Task: estimate the rev-vdW-DF2//r²SCAN+rVV10 result for the reaction MoO2Cl2 → MoO2Cl* + Cl* on bare Cu(111) (0.88 nm² cell) (remark: not checked against measurements).
Answer: reaction energy from the separated reactants to the adsorbed products, with the surface annealed -1.23 eV

Q: What does optB88-vdW//rev-vdW-DF2 give for CH2CN* → CH2* + CN* on Si-terminated IrSi(011) (lattice parameters b < a < c) (remark: not checked against measurements)?
A: The reaction energy for separately adsorbed reactants and products is 0.57 eV.